DFT results

At the vdW-DF3-opt1 level, YOsGe3 (I4mm) shows an atomic volume of 19 A^3/atom.
At the GGA-PBEsol level, monoclinic Hg6S5Se (#12) (remark: without LO-TO splitting) shows an ω_max(Γ) of 230 1/cm.